Computed values

isolated slab with 6 metal-atom layers built from bulk P21/c HfO₂ in the (100) orientation, 2 F in place of one O, substitution density 2 per 27 Å² on each surface
functional: r2SCAN+rVV10
remark: not checked against measurements
distance between cation planes 1 and 2, counting inward from the surface (average of top and bottom faces): 2.509 Å
distance between cation planes 2 and 3, counting inward from the surface (average of top and bottom faces): 2.753 Å
distance between cation planes 3 and 4, counting inward from the surface (average of top and bottom faces): 2.295 Å

a free-standing (101) film of 8 cation layers cut from polar orthorhombic (Pca21) ZrO2, polar axis c, at +3% biaxial strain, bare
functional: r2SCAN+rVV10
remark: not checked against measurements; it may have no barrier to the lower form; only metastable
vertical distance from cation layer 1 to cation layer 2, counted from the surface with positive bound charge: 1.265 Å
vertical distance from cation layer 2 to cation layer 3, counted from the surface with positive bound charge: 2.078 Å
vertical distance from cation layer 3 to cation layer 4, counted from the surface with positive bound charge: 1.626 Å
vertical distance from cation layer 4 to cation layer 5, counted from the surface with positive bound charge: 1.856 Å
vertical distance from cation layer 5 to cation layer 6, counted from the surface with positive bound charge: 1.713 Å
vertical distance from cation layer 6 to cation layer 7, counted from the surface with positive bound charge: 1.801 Å

a free-standing (-111) film of 5 cation layers cut from monoclinic (P21/c) Hf0.5Zr0.5O2, Hf and Zr in alternate planes, at +3% biaxial strain, bare
functional: r2SCAN+rVV10
remark: not checked against measurements
distance between cation planes 1 and 2, counting inward from the surface (average of top and bottom faces): 3.094 Å
distance between cation planes 2 and 3, counting inward from the surface (average of top and bottom faces): 3.080 Å

a free-standing (100) film of 8 cation layers cut from brookite (Pbca) TiO2, indexed on a 9.2 × 5.4 × 5.1 Å cell, bare
functional: r2SCAN+rVV10
remark: not checked against measurements
distance between cation planes 1 and 2, counting inward from the surface (average of top and bottom faces): 2.282 Å
distance between cation planes 2 and 3, counting inward from the surface (average of top and bottom faces): 2.217 Å
distance between cation planes 3 and 4, counting inward from the surface (average of top and bottom faces): 2.350 Å
distance between cation planes 4 and 5, counting inward from the surface (average of top and bottom faces): 2.215 Å